Computed values

intermetallic SrLa2(110) surface [I4/mmm], 7.9 Å film | PBEsol | E_surf: 0.65 J m⁻²
vanadium iridium carbide (V2IrC) [P6_3/mmc] | PET-OMat-S (machine-learned potential) | atomic volume: 11.6 Å³/atom
CaBiBS4 [C2/m] | LDA | harmonic average of the effective mass of holes over crystal directions: 0.561 m₀
intermetallic Ag6Al(001) surface [I4/mmm], 13.5 Å film | vdW-DF3-opt2 | density of states N(E) averaged over approximately EF ± 0.2 eV: 0.231 states/eV per atom
Ge7Si [Amm2] | PBEsol | maximum zone-centre phonon frequency ω_max of the modelled cell: 394.6 1/cm | alloy formation energy referenced to the I4/mmm phases of silicon and germanium: 7.494 meV/atom
ruthenium aluminum antimonide (Ru4Al7Sb) [P-1], close pair | GAM | calculated highest occupied to lowest unoccupied eigenvalue gap: 0.000 eV
barium tin nitride (Ba3SnN) [Pm-3m], Ga at the Sn position, 1 in 8 | HISS | density of states N(E) averaged over approximately EF ± 0.4 eV: 0.968 states/eV per atom
palladium copper selenide (PdCu2Se4) [Imma], neutral Se vacancy defect (next to 2 Cu and 2 Pd), 28-atom cell, from the pure elements | HSE06 (remark: doubtful: it includes the strain energy of another functional's geometry) | formation energy E_f: 0.20 eV
palladium tin phosphide (Pd2SnP) [Pnma], As at the P position, 1 in 8 | SevenNet-l3i5 (machine-learned potential) | substitution energy E_sub: 0.10 eV
iron cobalt nitride (FeCo3N) [R-3m] | N12 | density of states N(E) averaged over approximately EF ± 0.4 eV: 1.022 states/eV per atom | spin polarization near EF: -66.04 % | max. atomic spin moment ms: 2.971 μB
MnNi2Zn [I4/mmm], (100) surface, 3.7 Å film | PBEsol | E_surf: 2.14 J m⁻²
gold silver germanide (Au6Ag5Ge) [C2/m] | HSE06 (remark: doubtful: it includes the strain energy of another functional's geometry) | formation energy per atom: 0.00 eV per atom
rubidium ruthenium fluoride (RbRuF6) [R-3m], (11-20)-oriented surface, 3.9 Å film | PBEsol | calculated bandgap: 1.28 eV
intermetallic Y5Ru4Ni [P4/mmm] | MACE-MPA-0 (machine-learned potential) | atomic volume: 19.9 Å³/atom
intermetallic MgAu7Al2 [Fmmm], Zn at the Au position (11-fold site), 1 in 21 | PBEsol | density of states N(E) averaged over approximately EF ± 0.4 eV: 0.285 states/eV per atom
karrooite (MgO5Ti2) [Cmcm], W at the Mg position, 1 in 6 | r2SCAN | total magnetic moment per cell: 4 μB
NaErCl4 [P2/c] | HISS | max. atomic spin moment ms: 2.986 μB
As3B4P [P6_3mc] | r2SCAN+D4 | harmonic average of the effective mass of holes over crystal directions: 0.299 m₀
Ca3Cu4Ga4 [I-43m], Zn substituting for Cu, 1 in 16 | r2SCAN | substitution energy E_sub: 0.01 eV
lanthanum manganese palladium antimonide (La2MnPd3Sb4) [C222], Sn at the Sb position (site 2 of 3), 1 in 12 | PBEsol+DMFT (remark: not the ground state) | largest screened d-shell local moment in the paramagnetic phase: 3.514 μB | maximum instantaneous local moment of a d shell: 3.650 μB
BaHfNbO6Sr [F-43m], N at the O position, 1 in 24 | HSE06 | density of states N(E) averaged over approximately EF ± 0.4 eV: 0.180 states/eV per atom
intermetallic Zr5RuCo4(110) surface [P4/mmm], 6.7 Å film | PBEsol | work function φ: 4.03 eV
potassium strontium rhodium hydride (KSrRhH6) [F-43m], (110)-oriented surface, 8.1 Å film | r2SCAN+D3(BJ)-ATM | E_vac − E_CBM: 1.92 eV
ferroelectric LiNbO3, Ca at the Nb position, 1 in 8 | vdW-DF-C09 (remark: doubtful: it includes the strain energy of another functional's geometry) | substitution energy E_sub: 7.49 eV
RhPCl2 [P3m1] | vdW-DF2 | K0: 36 GPa
As4BiSb3Se4 [Cm] | GAM (remark: doubtful: it includes the strain energy of another functional's geometry) | enthalpy of mixing ΔH_mix from the C2/m end members BiAsSe and SbAsSe: -0.477 meV/atom
delta-AlLiO2, neutral Al vacancy defect, 40-atom cell, from the pure elements | MS-B86bl | formation energy E_f: 11.49 eV
intermetallic LaYIrGa, (010) thin film, about 10 Å thick (on the ordered crystal's own axes), with Al for the outermost Ga | HSE06 | density of states N(E) averaged over approximately EF ± 0.2 eV: 0.591 states/eV per atom
Cl2Cs2F4Pt(100) surface [I4/mmm], 13.9 Å film | LDA | ionisation energy: 6.74 eV
lanthanum copper selenide (La6CuSe5) [C2/m], (010)-oriented surface, 19.1 Å film | HSEsol | work function φ: 2.66 eV
intermetallic Y2ZnSn(001) surface [P2_1/m], 7.9 Å film | HSE06 | density of states N(E) averaged over approximately EF ± 0.2 eV: 0.986 states/eV per atom
CoGeLaPbSi [Imm2] | PBEsol+DMFT | largest screened d-shell local moment in the paramagnetic phase: 0.092 μB | maximum instantaneous local moment of a d shell: 1.363 μB | quasiparticle mass enhancement: 1.151